compound; case; method; remark; result
Σ5 (210)[001] symmetric tilt grain boundary in θ-CuAl2; -; RPBE; not checked against measurements; interfacial energy of the grain boundary 0.333 J m⁻²
the asymmetric 56.4° tilt grain boundary about [111], (-5 9 -4)/(-18 7 11) in fcc Rh; -; r²SCAN; "not checked against measurements; may depend on the cell's size"; specific grain boundary energy 1.28 J m⁻²
Σ89 (13 3 0)[001] symmetric tilt grain boundary in bcc W; -; PBEsol; the same calculation in r2SCAN missed its lab check; interfacial energy of the grain boundary 2.558 J m⁻²
the Σ3 (7 7 -11)/(-5 -5 13)[1-10] asymmetric tilt grain boundary in fcc Ir; -; PBEsol; the same calculation in r2SCAN missed its lab check; interfacial energy of the grain boundary 1.406 J m⁻²
the Σ3 (112)[1-10] symmetric tilt grain boundary in rock-salt TiC; -; PBEsol; not checked against measurements; interfacial energy of the grain boundary 1.749 J m⁻²
Σ9 (221)[1-10] symmetric tilt grain boundary in bcc Ta; -; RPBE; "the same calculation in r2SCAN missed its lab check; may depend on the cell's size"; interfacial energy of the grain boundary 1.226 J m⁻²
Σ39 (752)[-111] symmetric tilt grain boundary in CsCl-type RhAl; -; RPBE; not checked against measurements; interfacial energy of the grain boundary 1.320 J m⁻²
Σ5 (210)[001] symmetric tilt grain boundary in fluorite NiSi2; -; PBEsol; "not checked against measurements; a lower structure may exist"; interfacial energy of the grain boundary 0.893 J m⁻²
the Σ9 (111)/(-1-15)[1-10] asymmetric tilt grain boundary in bcc Mo; -; r²SCAN; this method missed its lab check; "specific grain boundary energy 2.262 J m⁻²; excess volume divided by interface area, δV 0.27 angstrom"
Σ3 asymmetric tilt grain boundary joining (55-1) and (117) planes about a [1-10] tilt axis in CsCl-type IrAl; -; r²SCAN; "not checked against measurements; a lower structure may exist"; "interfacial energy of the grain boundary 1.277 J m⁻²; V_exc/A 0.45 angstrom"
(20-23)[1-210] symmetric tilt grain boundary in hcp Zr; -; RPBE; "the same calculation in r2SCAN missed its lab check; may depend on the cell's size"; interfacial energy of the grain boundary 0.526 J m⁻²
non-symmetric 67° GB on (-1 3 -1)_1/(-2 0 1)_2 in TiSi2 (Strukturbericht C54); with a the shortest axis and c the longest; r²SCAN; not checked against measurements; specific grain boundary energy 1.24 J m⁻²
Σ97 (940)[001] symmetric tilt grain boundary in fcc Al; -; PBEsol; the same calculation in r2SCAN missed its lab check; interfacial energy of the grain boundary 0.603 J m⁻²
Σ59 (553)[1-10] symmetric tilt grain boundary in diamond-cubic C; -; PBEsol; not checked against measurements; interfacial energy of the grain boundary 2.180 J m⁻²
the Σ59 (3 3 10)[1-10] symmetric tilt grain boundary in bcc Nb; -; r²SCAN; this method missed its lab check; "specific grain boundary energy 1.23 J m⁻²; excess volume divided by interface area, δV 0.11 angstrom"
(21-33) twin interface in Re (hcp); -; PBEsol; the same calculation in r2SCAN missed its lab check; interfacial energy of the grain boundary 1.630 J m⁻²